{"formula": "Ag on Ta's site in amorphous Ta50Si20N30", "case": "mean over sites", "xc": "r2SCAN meta-GGA", "remark": "not checked against measurements; a learned potential made the glass; some hops end in hardly any well; only 2 sites gave a value; sites were chosen for an easy hop of the host's atom", "Em into a neighbouring V_Ta [eV]": 0.55, "relative activation energy for vacancy hopping vs Ta (barrier difference less binding) [eV]": -1.91}